Calculated properties

Sr4Au3Al (Pmm2)
functional: r2SCAN
unscreened Drude plasma energy: 3.26 eV
minimum unscreened ħω_p over polarizations: 2.30 eV
energy of the lowest-lying plasmon: 8.19 eV
−ε′/ε″ (633 nm): 0.83
solar absorptance of an opaque sample: 39 %
visible light transmittance of a 10 nm film: 53 %

hexagonal Hf3 Zr1 (P63/mmc, hexagonal)
functional: r2SCAN
calculated E_gap with SO coupling: 0.00 eV

monoclinic Cu2 Rh4 Sr3 (C2/m, monoclinic)
functional: r2SCAN
d ln μ/d ln V of the magnetic moment μ: 2.01
bulk modulus B: 76.6 GPa

trigonal Cs1 O8 Os2 Rb3 (P-3m1, trigonal)
functional: HSE06
calculated minimum vertical gap between the valence and conduction bands: 2.55 eV

monoclinic Pu1 Se6 Tl3 Y2 (C2/m, monoclinic)
functional: r2SCAN+rVV10 shifted to the HSE06 gap
calculated blueshift of the absorption onset from the bandgap: 0.47 eV
photon energy at which the direct absorption coefficient reaches 10 μm⁻¹: 3.51 eV
direct absorption coefficient at 589 nm: 0.00 per μm
ideal PCE at 0.5 μm absorber thickness (direct transitions only): 9.7 %

CaAgZn10 (Pmmm)
functional: r2SCAN
ε1 at 633 nm: -11
imaginary part of the dielectric function at 633 nm: 25

Ta6WRu3 (P21/m), 99Ru Mössbauer spectrum
functional: r2SCAN
average Mössbauer isomer shift (IS) referenced to ruthenium metal: -0.03 mm/s

monoclinic Ge1 Ir2 Si1 (P21/c, monoclinic)
functional: r2SCAN
CIE L*: 69
CIE 1976 a* coordinate: -1
colour coordinate b*: -4
chroma in the CIE L*a*b* colour space: 4